Task: estimate the r2SCAN+D3(BJ)-ATM+SOC result for C12H24N2S2 in P-1.
Answer: volume 8.9 Å³ per atom